DFT results

A neutral Al vacancy (site 2 of 2) in LiAgAl2Se4 (I-4) (32-atom cell, from the pure elements) was studied in r²SCAN, where its ΔEf equals 5.51 eV. Within HSE, substitutional germanium on the arsenic site (GeAs) in Sc₄AsS₂ (P2₁/m) (1 of 4 replaced) is found to have a ΔE_sub of 0.90 eV. Within HSE, the neutral tantalum vacancy (VTa) (site 2 of 3) in Ta₅Nb₆Pd (Immm) (24-atom host supercell, chemical potentials taken from the elemental phases) (remark: doubtful: it includes the strain energy of another functional's geometry) is found to have a ΔEf of 2.52 eV. a (010)-oriented SrSbO₂Cl surface (P2₁/m) (8.3 Å thin film) was studied in SCAN+rVV10, where its IP equals 5.68 eV.